Calculated properties

WPt6Ag intermetallic in P4/mmm, neutral tungsten monovacancy (VW), 32-atom cell, from the pure elements by LAK (remark: doubtful: it includes the strain energy of another functional's geometry) → defect formation energy 0.83 eV
sodium thallium indium sulfide (Na2TlInS4) in P2/m, neutral thallium monovacancy (VTl), 32-atom cell, from the pure elements by DFT (PBEsol) → defect formation energy 4.29 eV
PdTl2ClBr3 in Amm2, neutral bromine monovacancy (VBr) (site 2 of 2), 28-atom cell, from the pure elements by r2SCAN meta-GGA → defect formation energy 2.09 eV
hafnium tungsten molybdenum silicide (HfWMo2Si8) in Cmmm, neutral carbon interstitial (C_i), 24-atom cell, from the pure elements by r2SCAN meta-GGA → defect formation energy 2.78 eV
LuSBr in Pmmn, neutral sulfur monovacancy (VS), 24-atom cell, from the pure elements by rVV10 → defect formation energy 4.90 eV
SrTiPd6 in P4/mmm, neutral Sr vacancy, 32-atom cell, from the pure elements by TM (remark: doubtful: it includes the strain energy of another functional's geometry) → defect formation energy 3.32 eV
Ca2Pd3Ga intermetallic in R-3m, neutral palladium monovacancy (VPd), 24-atom cell, from the pure elements by r2SCAN meta-GGA → defect formation energy 2.06 eV
calcium palladium zinc antimonide (Ca2Pd4ZnSb3) in P-4m2, neutral antimony monovacancy (VSb) (4-fold site), 30-atom cell, from the pure elements by r2SCAN meta-GGA → defect formation energy 2.08 eV
cesium copper sulfide (CsCu4S3) in P4/mmm, neutral copper monovacancy (VCu), 32-atom cell, from the pure elements by DFT (PBEsol) → defect formation energy 0.35 eV
Sn5Ge3Si4 in Pm, neutral tin monovacancy (VSn) (site 2 of 5), 24-atom cell, from the pure elements by r2SCAN meta-GGA → defect formation energy 1.84 eV
Ba4Sr5Ir in I4/mmm, neutral Sr vacancy (14-fold site), 30-atom cell, from the pure elements by r2SCAN meta-GGA → defect formation energy 1.46 eV
In7P5As2 in P1, neutral phosphorus monovacancy (VP) (site 1 of 5), 28-atom cell, from the pure elements by PET-OMat-S (machine-learned potential) → defect formation energy 2.12 eV